Computed values

hexagonal MnAs / DFT-r2SCAN / G-modulus 45 GPa / tensile modulus 110 GPa
ZnAlSbTe (Pmm2) / r²SCAN+rVV10 / G-modulus 28 GPa / tensile modulus 71 GPa
LiMoS2 (P-1) / r²SCAN+rVV10 / G-modulus 60 GPa / tensile modulus 147 GPa
BaPd5Si2 (Immm) / DFT-r2SCAN / G-modulus 40 GPa / tensile modulus 105 GPa
RbOH (P21/m) / DFT-r2SCAN / G-modulus 9 GPa / tensile modulus 25 GPa
MnSnTeO6 (P321) / r²SCAN+U / G-modulus 66 GPa / tensile modulus 173 GPa
Mg7Al22O40 (Cm) / DFT-r2SCAN / G-modulus 107 GPa / tensile modulus 274 GPa
AlB2-type YB2 (P6/mmm) / DFT-r2SCAN / G-modulus 158 GPa / tensile modulus 360 GPa
Mn3Zn11 (Immm) / DFT-r2SCAN / G-modulus 52 GPa / tensile modulus 131 GPa
Ti5Ga3 (P63/mcm) / DFT-r2SCAN / G-modulus 86 GPa / tensile modulus 211 GPa
FeBe3 (Pm-3m) / DFT-r2SCAN / G-modulus 114 GPa / tensile modulus 275 GPa
Lu3AlO6 (R-3) / DFT-PBEsol / G-modulus 77 GPa / tensile modulus 200 GPa